Calculated properties

compound	space group	functional	remark	mixing energy relative to VWB2 and VWC2 in the Amm2 structure [meV atom⁻¹]
VWBC	#6	LDA	doubtful: it includes the strain energy of another functional's geometry	227.9